crystal	symmetry	functional	result	observed
Ac1 O6 Sr1 Tc1 V1	P2_1/m	r2SCAN	mass density 7.46 g/cm³; atomization energy per atom 6.20 eV/atom	-
potassium rhodium oxide KRh2O4	Pm	r2SCAN	ΔHf -1.16 eV/atom	-
barium platinum telluride BaPtTe	P6_3mc	PBE	mass density 7.93 g/cm³; E_compound − E_competing phases 181 meV per atom; atomization energy per atom 4.31 eV/atom; DOS at the Fermi level 0.05 per eV per atom	-
lithium iron oxide LiFeO2	I-42d	HSE06	maximum local moment m_max 3.73 μB; volume magnetization μ0M 0.00 T; energy of the lowest non-ferromagnetic order relative to the ferromagnetic state -277 meV per magnetic atom	LiFeO2 (tetragonal, I41/amd): ordered moment = 4.5 μB (for Fe, 77 K)
intermetallic ScTaOs2	P4/mmm	r2SCAN	ΔHf -0.59 eV/atom	-
F1 Fe2 O4 Si1	P-1	r2SCAN+U	spin polarisation of the current along its most favourable direction 0.0 %; largest altermagnetic splitting between spin-up and spin-down bands 0.00 eV; mean altermagnetic spin-splitting energy ⟨ΔE⟩ 0.000 eV	-
intermetallic FeCo2Ir5	C2/m	r2SCAN	energy of the lowest non-ferromagnetic order relative to the ferromagnetic state -63 meV per magnetic atom	-
Cl1 K2 O7	Cmcm	r2SCAN	ΔHf -0.68 eV/atom	-